DFT results

Task: estimate the DFT-r2SCAN result for Sr2Pt4In3Sb [P-4m2].
Answer: calculated bandgap 0.00 eV

Task: estimate the r2SCAN+rVV10 result for C6H8Cl2N4S2 [P21/c].
Answer: calculated bandgap 2.77 eV

Q: What does DFT-r2SCAN give for Tl2AuMg3Gd3 [P-62m]?
A: The calculated bandgap is 0.00 eV.

Task: estimate the DFT-HSE06 result for Mn4Te3Se [P-6m2].
Answer: calculated bandgap 1.47 eV